Calculated properties

crystal, system, theory, result
isolated neutral Nb–Sn atom pair, "lowest electronic state found, positive if the Sn end is positive", scalar-relativistic r2SCAN, dipole moment (0.35 Å apart) -4.32 D; dipole moment (0.4 Å apart) -1.41 D; dipole moment (0.45 Å apart) -2.56 D; dipole moment (0.5 Å apart) -4.11 D; dipole moment (0.6 Å apart) -4.77 D; dipole moment (0.7 Å apart) -4.16 D
gaseous Ga(SiH3)2, name: bis(silyl)gallium, ωB97M-V without VV10//ωB97X-D3(BJ), dipole moment 0.31 D
an isolated pair of neutral Co and Ge atoms, "lowest electronic state found, positive if the Ge end is positive", scalar-relativistic r2SCAN, dipole moment (0.25 Å apart) -2.41 D; dipole moment (0.3 Å apart) -0.69 D; dipole moment (0.35 Å apart) 0.36 D; dipole moment (0.4 Å apart) 0.70 D; dipole moment (0.45 Å apart) 0.90 D; dipole moment (0.5 Å apart) 1.07 D
an isolated pair of neutral Co and Mo atoms, "lowest electronic state found, positive if the Mo end is positive", scalar-relativistic r2SCAN, dipole moment (2 Å apart) 1.03 D